DFT results

* unimolecular decomposition of ZrCl₂Br₂(g) to ZrClBr₂(g) and Cl(g): PBE0-D3(BJ)//ωB97X-D3(BJ) (remark: not checked against measurements) bond dissociation energy (BDE) at 0 K 4.85 eV
* the gas-phase dissociation SnHBr → SnH + Br: B2GP-PLYP-D3(BJ)//ωB97X-D3(BJ) (remark: not checked against measurements) bond dissociation energy (BDE) at 0 K 3.33 eV
* gas-phase dissociation AlH2(OSiMe3) → AlH2 + OSiMe3: r2SCAN-D4//ωB97X-D3(BJ) (remark: not checked against measurements) bond dissociation energy (BDE) at 0 K 5.51 eV
* the gas-phase dissociation SiMe3(CH2tBu) → SiMe2(CH2tBu) + CH3: r2SCAN-D4//ωB97X-D3(BJ) (remark: not checked against measurements) bond dissociation energy (BDE) at 0 K 3.55 eV
* the gas-phase dissociation Si(allyl)Me3 → SiMe3 + allyl: PBE0-D3(BJ)//ωB97X-D3(BJ) (remark: not checked against measurements) bond dissociation energy (BDE) at 0 K 3.08 eV
* gas-phase dissociation Y(OMe) → Y + OCH3: r2SCAN-D4//ωB97X-D3(BJ) (remark: not checked against measurements; an atom's spin-orbit lowering may be too small) bond dissociation energy (BDE) at 0 K 4.75 eV
* the gas-phase dissociation Si(GeH3)Cl3 → SiCl3 + GeH3: r2SCAN-D4//ωB97X-D3(BJ) (remark: not checked against measurements) bond dissociation energy (BDE) at 0 K 2.95 eV
* the gas-phase dissociation SiFI2 → SiFI + I: B2GP-PLYP-D3(BJ)//ωB97X-D3(BJ) (remark: not checked against measurements) bond dissociation energy (BDE) at 0 K 1.46 eV
* gas-phase dissociation PhOMe → C7H7O (SMILES [CH2]Oc1ccccc1) + H, parent molecule: anisole: ωB97M-V//ωB97X-D3(BJ) (remark: not checked against measurements) bond dissociation energy (BDE) at 0 K 4.12 eV
* gas-phase dissociation AlMe2(OSiH3) → AlMe2 + SiH3O: ωB97M-V//ωB97X-D3(BJ) (remark: not checked against measurements) bond dissociation energy (BDE) at 0 K 5.95 eV
* the gas-phase dissociation iPr → C3H6 + H, parent molecule: isopropyl radical: B2GP-PLYP-D3(BJ)//ωB97X-D3(BJ) (remark: not checked against measurements) bond dissociation energy (BDE) at 0 K 1.52 eV
* bond scission in a free Al(PH₃) molecule yielding Al and PH₃: B2GP-PLYP-D3(BJ)//ωB97X-D3(BJ) (remark: not checked against measurements) bond dissociation energy (BDE) at 0 K 0.31 eV
* unimolecular decomposition of RhH(PF₃)₃(g) to Rh(PF₃)₃(g) and H(g): ωB97M-V//ωB97X-D3(BJ) (remark: not checked against measurements) bond dissociation energy (BDE) at 0 K 3.17 eV
* gas-phase dissociation SnMeI → SnI + CH3: r2SCAN-D4//ωB97X-D3(BJ) (remark: not checked against measurements) bond dissociation energy (BDE) at 0 K 2.09 eV
* gas-phase dissociation Ti(OMe)4(OH2) → Ti(OMe)3(OH2) + OCH3: ωB97M-V//ωB97X-D3(BJ) (remark: not checked against measurements) bond dissociation energy (BDE) at 0 K 3.73 eV
* gas-phase dissociation ZnMeEt → ZnEt + CH3: r2SCAN-D4//ωB97X-D3(BJ) (remark: not checked against measurements) bond dissociation energy (BDE) at 0 K 2.86 eV
* the gas-phase dissociation MoBr3 → MoBr2 + Br: CCSD(T)//ωB97X-D3(BJ) (remark: not checked against measurements) bond dissociation energy (BDE) at 0 K 3.28 eV
* unimolecular gas-phase decomposition of Ru(C₄H₆)(CO)₃ to Ru(C₄H₆)(CO)₂ + CO, ligand: butadiene: PBE0-D3(BJ)//ωB97X-D3(BJ) (remark: not checked against measurements) bond dissociation energy (BDE) at 0 K 1.82 eV
* the gas-phase dissociation LaCl3(NCMe) → LaCl3 + MeCN, NCMe: acetonitrile: B2GP-PLYP-D3(BJ)//ωB97X-D3(BJ) (remark: not checked against measurements) bond dissociation energy (BDE) at 0 K 1.23 eV
* the gas-phase dissociation CF3CH2CHF2 → CF3CH2CHF + F, parent molecule: 1,1,1,3,3-pentafluoropropane: B2GP-PLYP-D3(BJ)//ωB97X-D3(BJ) (remark: not checked against measurements) bond dissociation energy (BDE) at 0 K 4.99 eV
* the gas-phase dissociation BiS → Bi + S: B2GP-PLYP-D3(BJ)//ωB97X-D3(BJ) (remark: not checked against measurements) bond dissociation energy (BDE) at 0 K 3.26 eV
* unimolecular decomposition of SnCl₃(OSiH₃)(g) to SnCl₂(OSiH₃)(g) and Cl(g): r2SCAN-D4//ωB97X-D3(BJ) (remark: not checked against measurements) bond dissociation energy (BDE) at 0 K 3.51 eV
* gas-phase dissociation GaHMe2 → GaMe2 + H: ωB97M-V//ωB97X-D3(BJ) (remark: not checked against measurements) bond dissociation energy (BDE) at 0 K 3.42 eV
* unimolecular gas-phase decomposition of Pt(CO)₂(NH₃) to Pt(CO)₂ + NH₃: B2GP-PLYP-D3(BJ)//ωB97X-D3(BJ) (remark: not checked against measurements) bond dissociation energy (BDE) at 0 K 0.50 eV